First-principles data

At the HSE06 on r2SCAN+rVV10 geometries level, GaInTe$_3$ monolayer, α-In$_2$Se$_3$ structure, tellurium-gallium-tellurium-indium-tellurium from the bottom (initialized polar with the tetrahedrally coordinated metal underneath the octahedrally coordinated one, then relaxed) (remark: not checked against measurements) shows an out-of-plane 2D polarization (positive upward) of -9.15 pC/m and an electrostatic potential step (vacuum above minus below) of -1.033 V.